Computed values

At the optB88-vdW//r2SCAN+rVV10 level, tetrakis(tert-butoxo)hafnium adsorbed on a full inhibitor layer of butanethiol (bound by BuSH → C4H9S* + ½ H2; 6.1 per nm²), less one molecule per cell, on bare W(110) slab (surface cell area 1.48 nm²) (remark: not checked against measurements; the reference layer relaxed to a lower form) shows a molecular E_ads, negative for exothermic adsorption of -1.34 eV.
At the r2SCAN+rVV10 level, triisobutylaluminium adsorbed on a full inhibitor layer of (dimethylamino)trimethylsilane (bound by SiMe3(NMe2) + H* → SiC3H9* + C2H7N; 2.8 per nm²), less one molecule per cell, on amorphous SiO2 with 4.1 OH/nm² (surface cell area 1.45 nm²) (remark: not checked against measurements; one patch of a glass that a learned potential made; the slab has a lower form) shows a molecular E_ads, negative for exothermic adsorption of -1.08 eV.
According to rev-vdW-DF2//r2SCAN+rVV10, (cyclopentadienyl)tris(dimethylamido)zirconium adsorbed on a full inhibitor layer of butanethiol (bound by BuSH → C4H9S* + ½ H2; 5.6 per nm²) on bare TiN(100) (1.78 nm² cell) (remark: not checked against measurements; the reference layer relaxed to a lower form) has a molecular E_ads, negative for exothermic adsorption of -0.48 eV.
According to rev-vdW-DF2//r2SCAN+rVV10, tris(acetylacetonato)ruthenium adsorbed on a full inhibitor layer of (dimethylamino)trimethylsilane (bound by SiMe3(NMe2) → SiC5H14N* + ½ H2; 1.9 per nm²) on bare Ru(0001) (1.57 nm² cell) (remark: not checked against measurements) has a molecular E_ads, negative for exothermic adsorption of -0.84 eV.